Calculated properties

Calculations on ordered Mg0.5Hg0.25Zn0.25Te (Pmm2, no. 25) with r2SCAN+D3(BJ) (remark: without LO-TO splitting) yield a highest phonon wavenumber at q = 0 (without LO–TO splitting) of 269 cm^-1.